Calculated properties

Calculations on P_O in alpha-quartz SiO₂ (P3₂21, No. 154) (lowest formation energy configuration for each q) with HSE06 hybrid DFT (remark: the spin is unsure; not checked against measurements) yield a charge-state transition level (0/+) referenced to the VBM of 2.23 eV, a linear pressure coefficient of ε(+1/0) − E_VBM of 16 meV/GPa and a pressure coefficient of E_C − ε(+1/0) of 89 meV/GPa.